We ran r2SCAN+rVV10 on the reaction ZrCp(NMe2)3 → Zr(C5H5)(NMe2)2* + NMe2* (dissociative adsorption) on uncovered Ge(100)-p(2×2) with buckled surface dimers (surface supercell of 1.28 nm²) and found that its bond distance of the new Zr-Ge bond in the product state is 2.83 angstrom and its bond distance of the new N-Ge bond in the product state is 1.88 angstrom.